When the gas-phase dissociative electron attachment e⁻ + WCl4(OiPr)2 → WCl4(OiPr) + OiPr⁻ is calculated with PBE0-D3(BJ)//ωB97X-D3(BJ) (remark: not checked against measurements), the thermodynamic threshold (T = 0 K) is 1.30 eV.
When the gas-phase ion-pair formation e⁻ + MnCp(C2Me2)(CO) → Mn(C2Me2)(CO)⁺ + Cp⁻ + e⁻ (C2Me2: 2-butyne) is calculated with r2SCAN-D4//ωB97X-D3(BJ) (remark: not checked against measurements; a ground state's spin is unsure), the thermodynamic threshold (T = 0 K) is 7.74 eV.
When the gas-phase dissociative electron attachment e⁻ + W(CO)5(NCMe) → W(CO)4(NCMe)⁻ + CO (NCMe: acetonitrile) is calculated with ωB97M-V//ωB97X-D3(BJ) (remark: not checked against measurements), the thermodynamic threshold (T = 0 K) is 0.26 eV.
When the gas-phase ion-pair formation e⁻ + Ti(NCO)(NMe2)3 → Ti(NMe2)3⁺ + NCO⁻ + e⁻ is calculated with PBE0-D3(BJ)//ωB97X-D3(BJ) (remark: not checked against measurements), the thermodynamic threshold (T = 0 K) is 7.09 eV.
We ran CCSD(T)//ωB97X-D3(BJ) on dissociative electron ionisation of isolated TiF4(PH3) (products: TiF4, PH3⁺, 2 e⁻) (remark: not checked against measurements; some of this molecule's thresholds have a large triples correction) and found that its thermodynamic threshold (T = 0 K) is 10.04 eV.
We ran ωB97M-V//ωB97X-D3(BJ) on the gas-phase dissociative electron attachment e⁻ + Y(NHMe)3 → Y(NHMe)2 + NHMe⁻ (remark: not checked against measurements) and found that its thermodynamic threshold (T = 0 K) is 3.45 eV.
We ran B2GP-PLYP-D3(BJ)//ωB97X-D3(BJ) on the gas-phase dissociative ionization e⁻ + CoCp(vtms) → CoCp⁺ + SiMe3(vinyl) + 2 e⁻ (vtms: vinyltrimethylsilane) (remark: not checked against measurements; spin-contaminated) and found that its thermodynamic threshold (T = 0 K) is 8.56 eV.
When the gas-phase dissociative ionization e⁻ + SbH2(OtBu) → SbH2⁺ + OtBu + 2 e⁻ is calculated with CCSD(T)//ωB97X-D3(BJ) (remark: not checked against measurements), the thermodynamic threshold (T = 0 K) is 11.42 eV.
We ran ωB97M-V//ωB97X-D3(BJ) on the gas-phase dissociative ionization e⁻ + BH(iPr)2 → BH(iPr)⁺ (rearranged) + iPr + 2 e⁻ (remark: not checked against measurements) and found that its thermodynamic threshold (T = 0 K) is 10.66 eV.
We ran ωB97M-V//ωB97X-D3(BJ) on the gas-phase ion-pair formation e⁻ + Si(NMe2)3(OiPr) → Si(NMe2)2(OiPr)⁻ + NMe2⁺ (rearranged) + e⁻ (remark: not checked against measurements) and found that its thermodynamic threshold (T = 0 K) is 8.87 eV.
When the gas-phase dissociative electron attachment e⁻ + Ti(MeCp)H3 → TiH3 + MeCp⁻ is calculated with PBE0-D3(BJ)//ωB97X-D3(BJ) (remark: not checked against measurements), the thermodynamic threshold (T = 0 K) is 2.31 eV.
We ran PBE0-D3(BJ)//ωB97X-D3(BJ) on the gas-phase dissociative electron attachment e⁻ + Fe(acac)3 → Fe(acac)2 + acac⁻ (acac: acetylacetonato) (remark: not checked against measurements) and found that its thermodynamic threshold (T = 0 K) is -0.61 eV.
We ran B2GP-PLYP-D3(BJ)//ωB97X-D3(BJ) on the gas-phase dissociative electron attachment e⁻ + BMe2(SiMe3) → BMe2⁻ + SiMe3 (remark: not checked against measurements) and found that its thermodynamic threshold (T = 0 K) is 3.60 eV.
We ran PBE0-D3(BJ)//ωB97X-D3(BJ) on gas-phase e⁻ + WOCl4(tetrahydrofuran) → WCl4(tetrahydrofuran)⁺ + O + 2 e⁻ (thf: tetrahydrofuran) (remark: not checked against measurements) and found that its thermodynamic threshold (T = 0 K) is 12.97 eV.
When the gas-phase dissociative ionization e⁻ + HfCp(NMe2)3 → HfCp(NMe2)2 + NMe2⁺ (rearranged) + 2 e⁻ is calculated with ωB97M-V//ωB97X-D3(BJ) (remark: not checked against measurements), the thermodynamic threshold (T = 0 K) is 9.68 eV.
We ran r2SCAN-D4//ωB97X-D3(BJ) on the gas-phase dissociative ionization e⁻ + MnCp(CO)(PH3) → MnCp(CO)⁺ + PH3 + 2 e⁻ (remark: not checked against measurements; a ground state's spin is unsure) and found that its thermodynamic threshold (T = 0 K) is 7.47 eV.